[DFT-r2SCAN] CaPd4Si2 (space group P42/mnm): interband ε2 (3 eV) = 8.3, interband ε2 (5 eV) = 5.2
[DFT-HSE06] K2TcOCl5 (space group #62): calculated band gap = 2.29 eV
[DFT-r2SCAN] Mg2Cu9In (space group R-3m): resistivity times mean free path along worst axis = 9.68 ×10⁻¹⁶ Ω m²
[DFT-r2SCAN] Ca2Mg3Rh2 (space group #12): resistivity times mean free path along worst axis = 20.3 ×10⁻¹⁶ Ω m²